Computed values

Within PBEsol, Be₂Zn₃S₄Se [I-4m2, tetragonal] is found to have a mean atomic volume of 17.7 Å3/atom. Within MN15-L, ordered Mg₀.₅Hg₀.₅Se₀.₂₅S₀.₇₅ [Pm, monoclinic] is found to have an electron effective mass of 0.20 m₀.